DFT results

Task: estimate the r2SCAN result for Bi at the Se position (Bi_Se) in CdHgC4N4Se4 (P1, no. 1) (1-in-8 replacement) (remark: doubtful: two programs disagree under PBEsol).
Answer: highest spin magnetic moment among all atomic sites 0.204 μB